Computed values

formula, symmetry, theory, remark, energy of mixing from Ir2PtAl3 and Ir2PtCo3 in the P4/mmm structure [meV/atom]
Ir4Pt2Al3Co3, I4/mmm, rVV10, doubtful: it includes the strain energy of another functional's geometry, 30.32